Simulation summary

ordered Ba0.5Ca0.5BiO2I [Amm2] by LDA => calculated VBM–CBM gap 2.7 eV
HfNb2 [P-6m2] by HSE06 => calculated VBM–CBM gap 0.0 eV
ordered Mg0.5Cd0.5PtIn [P-4m2], -1% biaxial strain in the (001) plane by HSE06 => calculated VBM–CBM gap 0.0 eV
LiLa2CuO2S2 [P-4m2], +1.6% biaxial strain in the (100) plane by evGW0@r2SCAN => calculated VBM–CBM gap 3.7 eV
Ca2NI [P63/mmc], +3% biaxial strain in the (10-10) plane by HSE06 => calculated VBM–CBM gap 3.2 eV
TaAl5 [Amm2] by HSE03 => calculated VBM–CBM gap 0.0 eV
NaInS2 [P-3m1] by r2SCAN => calculated VBM–CBM gap 2.5 eV; vs measured: NaInS2 (R-3m): band gap = 2.3 eV
ordered Ga0.625Al0.375Sb0.875As0.125 [Pm] by M06-SX => calculated VBM–CBM gap 1.1 eV